First-principles data

formula & system & functional & remark & E_max(proposed path) − E(gas-phase reactant) [eV] \\
\hline
the reaction MoCl5* → MoCl4* + Cl* on Mo(110) precovered with 10.7 Si per nm² & 1.12 nm² cell & RPBE//rev-vdW-DF2 & no saddle, as the path falls straight to the products & -0.91 \\
adsorbed Al(C₂H₅)₃ splitting into adsorbed Al(C₂H₅)₂ and adsorbed C₂H₅ on the Al-terminated (100) facet of RuAl, precovered with 1.9 PF₃ nm⁻² & supercell area of 1.07 nm² & r2SCAN+rVV10//rev-vdW-DF2 & the same calculation in rev-vdW-DF2 missed its lab check on clean surfaces' barriers; no saddle, and the path may rise further & -1.44 \\